DFT-r2SCAN gives Cd(IO3)2 (C2/c) an E_form of -0.56 eV atom⁻¹.
DFT-r2SCAN predicts that tetragonal EuHCl (P4/nmm) has a calculated minimum direct energy gap of 0.50 eV.
Experiment gives ThMn2Si2 (I4/mmm) an ordered moment of 1.75 μB (tetragonal, for Mn). DFT-r2SCAN predicts that tetragonal thorium manganese silicide ThMn2Si2 (I4/mmm) has a maximum local magnetic moment of 3.35 Bohr magnetons, a μ0M of 0.00 T, a magnitude of the spin polarization at the Fermi level of 0.0 % and an energy of the lowest non-ferromagnetic order relative to the ferromagnetic state of -106 meV per magnetic atom.
DFT-r2SCAN predicts that the CrB-type VB(010) surface has a work function Φ of 3.81 eV.
DFT-r2SCAN predicts that tetragonal thorium rhodium silicide ThRhSi3 (I4mm) has an E_form of -0.83 eV atom⁻¹.
DFT-HSE06 gives tetragonal ordered In0.5Al0.5I2 (I-4) a calculated band-gap energy of 3.68 eV.
VASP and PySCF (embedded CASSCF) gives the molybdenum(III) impurity in Cs2KInCl6 at a pressure of 3 gigapascals a ²E energy of 1.725 eV, an E_abs(⁴T_2) of 2.748 eV, a Stokes shift of the ⁴T_2 band of 0.483 eV and a luminescence photon energy ħω_em of 1.725 eV.
DFT-r2SCAN gives orthorhombic MgHgBi intermetallic (Pnma) a cell volume per atom of 27.1 Å³ per atom.
Our DFT code (r2SCAN, Freysoldt) predicts that 10^19 cm⁻³ Si in AlGaN with 79% Al, grown at 810 °C and Δμ(N) = −1.1 eV (remark: the most electrons that any dose of the donor gives) has a log₁₀(doping limit/cm⁻³) of 16.72.
DD-r2SCANH with spin-orbit coupling predicts that hexagonal SiAs2O7 (P63/m) has an offset of the lowest direct gap above the band gap computed with DD-r²SCANH of 0.00 eV.
Experimentally, Nb3Al (Pm-3n) has a density of 7.29 g/cm³. DFT-PBE gives A15 Nb3Al (Pm-3n) a density ρ of 7.24 g/cm³, a signed distance to the hull of all other phases (positive above) of 37 meV atom⁻¹, a cohesive energy (E_coh) of 6.28 eV atom⁻¹ and a N(EF) of 1.75 per eV per atom.
r2SCAN+rVV10 predicts that the (110) face of cubic Sc2RuAl intermetallic (Fm-3m) has a surface energy of 1.78 J/m^2.
Our DFT code (r2SCAN) predicts that SnSe:Na (N_Na = 10^18.8 cm⁻³, T_growth = 300 °C, anion share = 1) has a log10 of the hole concentration in cm⁻³ of 19.40 and a thermodynamic supersaturation of -0.214 eV.
DFT-r2SCAN gives sulvanite Cu3NbSe4 (P-43m) a density ρ of 5.48 g/cm³, a signed distance to the hull of all other phases (positive above) of -94 meV atom⁻¹ and a cohesive energy (E_coh) of 4.14 eV atom⁻¹.
DFT-r2SCAN gives the orthorhombic lithium aluminum tin oxide LiAlSnO4(011) surface (Imma) (remark: may be polar) a surface energy of 1.36 J/m^2.
Our DFT code (LDA) predicts that Sn in Si(001) at +1.3% strain under Br at Δμ = −0.55 eV has a surface energy per unit area of 0.794 J/m^2, an averaged surface stress of 0.298 N/m, a distance from a phase boundary of 0.58 eV and an E_seg of -0.164 eV.